DFT results

* bixbyite In₂O₃ (Ia3̄), C_{O}-Sn_{In}, charge 0, spin 1/2, on the In site with 6 O at a mean 2.18 Å, about C1 symmetry, nucleus: In with 1 C at 2.15 Å and 5 O at 2.19 to 2.29 Å, 2.15 Å from the atom with the most spin: PBEsol on HSE06 geometries (remark: the isotropic part lacks core polarization) ¹¹⁵In isotropic hyperfine constant -143 MHz, anisotropic ¹¹⁵In hyperfine interaction constant b (A∥ = a + 2b) 5.81 MHz